Calculated properties

According to MACE-MPA-0 (machine-learned potential), CoRuCu16 (C2/m, No. 12) has a shear modulus (Hill average) of 50.36 GPa, a Young's modulus (Hill average) of 134.8 GPa, a highest zone-centre vibration of the computed cell of 238.3 cm⁻¹, an energy of mixing from CoCu8 and RuCu8 in the I4/mmm structure of 0.097 meV/atom, a Poisson's ratio (Hill average) of 0.338 and a longitudinal speed of sound in a polycrystal of 4.797 km/s. According to DFT-LDA, Ge6SSeTe4 (P3m1, No. 156) has a shear modulus (Hill average) of 28.99 GPa, a Young's modulus (Hill average) of 72.35 GPa, an elastic constant C11 of 113.8 GPa and an elastic constant C12 of 26.80 GPa. At the r2SCAN meta-GGA level, Ba2Pd2SeS3 (Pm, No. 6) shows a shear modulus (Hill average) of 17.38 GPa, a Young's modulus (Hill average) of 45.95 GPa, an energy of mixing from BaPdS2 and BaPdSe2 in the Cmcm structure of 5.495 meV/atom, a Poisson's ratio (Hill average) of 0.322, a longitudinal speed of sound in a polycrystal of 3.575 km/s and a transverse speed of sound in a polycrystal of 1.832 km/s. At the SevenNet-l3i5 (machine-learned potential) level, ZrTi3B2 (Cm, No. 8) shows a shear modulus (Hill average) of 58.72 GPa, a Young's modulus (Hill average) of 154.7 GPa, a highest zone-centre vibration of the computed cell of 575.2 cm⁻¹, an energy of mixing from Zr2B and Ti2B in the C2/m structure of 25.64 meV/atom, a Poisson's ratio (Hill average) of 0.317 and a longitudinal speed of sound in a polycrystal of 6.588 km/s. According to MACE-MPA-0 (machine-learned potential), BaPd8P2 (C2/m, No. 12) has a shear modulus (Hill average) of 33.39 GPa, a Young's modulus (Hill average) of 91.05 GPa, a Poisson's ratio (Hill average) of 0.364, a longitudinal speed of sound in a polycrystal of 4.111 km/s, a transverse speed of sound in a polycrystal of 1.903 km/s and an elastic Debye temperature of 247.2 K. At the PET-OMat-S+D3(BJ) (machine-learned potential) level, GeSbSe3 (R-3) shows a shear modulus (Hill average) of 15.72 GPa, a Young's modulus (Hill average) of 40.18 GPa, an elastic constant C11 of 69.85 GPa, an elastic constant C12 of 22.82 GPa, an elastic constant C13 of 16.31 GPa and an elastic constant C33 of 36.55 GPa. At the DFT (PBEsol) level, Ca2PtO4 (Pbam, No. 55) shows a shear modulus (Hill average) of 59.57 GPa, a Young's modulus (Hill average) of 154.7 GPa, a Poisson's ratio (Hill average) of 0.298, a longitudinal speed of sound in a polycrystal of 5.656 km/s, a transverse speed of sound in a polycrystal of 3.031 km/s and an elastic Debye temperature of 435.3 K. At the HSE06 hybrid DFT level, AuPO4 (I-4, No. 82) shows a shear modulus (Hill average) of 48.92 GPa, a Young's modulus (Hill average) of 116.6 GPa, an elastic constant C11 of 258.0 GPa, an elastic constant C12 of -64.10 GPa, an elastic constant C13 of 39.79 GPa and an elastic constant C33 of 66.19 GPa. At the EAM (force field) level, Ta5TiWCo5 (Cm) (remark: not the ground state) shows a shear modulus (Hill average) of 34.86 GPa, a Young's modulus (Hill average) of 97.28 GPa, a highest zone-centre vibration of the computed cell of 254.1 cm⁻¹, an energy of mixing from Ti6WCo5 and Ta6WCo5 in the Immm structure of 4.746 meV/atom, a Poisson's ratio (Hill average) of 0.396 and a longitudinal speed of sound in a polycrystal of 3.882 km/s. According to PET-MAD-S 1.6 (machine-learned potential), Sc5ZrSb6 (C2/m, No. 12) has a shear modulus (Hill average) of 38.94 GPa, a Young's modulus (Hill average) of 98.57 GPa, a Poisson's ratio (Hill average) of 0.266, a longitudinal speed of sound in a polycrystal of 4.635 km/s, a transverse speed of sound in a polycrystal of 2.618 km/s and an elastic Debye temperature of 294.6 K. At the PET-OMat-S (machine-learned potential) level, TaNbMo12 (R-3, No. 148) shows a shear modulus (Hill average) of 101.6 GPa, a Young's modulus (Hill average) of 267.1 GPa, an elastic constant C11 of 370.6 GPa, an elastic constant C12 of 167.5 GPa, an elastic constant C13 of 183.5 GPa and an elastic constant C33 of 346.1 GPa. At the SevenNet-0 (machine-learned potential) level, Mg2NbN3 (C2/c, No. 15) shows a shear modulus (Hill average) of 59.95 GPa, a Young's modulus (Hill average) of 156.8 GPa, a Poisson's ratio (Hill average) of 0.308, a longitudinal speed of sound in a polycrystal of 7.327 km/s, a transverse speed of sound in a polycrystal of 3.859 km/s and an elastic Debye temperature of 551.8 K.